Computed values

| Crystal | Case | Functional | Remark | d_avg of the bonds involved in the stretching mode [Å] |
|---|---|---|---|---|
| amorphous SiO2 with 4.1 Si-CH3 per nm² | band of the symmetric Si-C stretch of CH3 bonded to Si (mixed with the rock of CH3 bonded to Si; motion of the slab's own bonds; one mode per cell), 1.5 nm² cell | GGA-PBEsol | one small patch, and a learned potential made the glass | 1.850 |